Calculated properties

With r²SCAN+rVV10, we obtain for the reaction P-O + NH3 → P-NH2 + H-O of one molecule with one P-O bond in PSG with a 1:8 P:Si atomic ratio (modeled as Si₃₂P₄O₇₄) (at one 1.58 Å bond picked for a low product, with the attacked P bonded to 4 O, and the leaving O to 1 P and 1 Si at an angle of 147° to the bond, in the product) (remark: the glass is a bond-switching model) a distance from the attacked P to the leaving O of 3.78 Å, a distance from the attacked P to the molecule's N of 1.66 Å, a distance from the molecule's N to the transferred H of 1.80 Å and a distance from the leaving O to the transferred H of 0.99 Å.